{"formula": "Re₄YSi₂", "sg": "P4₂/mnm, no. 136", "case": "(001) surface, 4.1 Å thick film", "xc": "GGA-PBEsol", "work function φ [eV]": 4.40}
{"formula": "AlZr₃C₂ MAX phase", "sg": "P6₃/mmc, no. 194", "case": "C-site P (P_C), substitution level 1/12", "xc": "SG4", "average DOS within approximately ±0.4 eV of the Fermi level [states/eV per atom]": 0.314}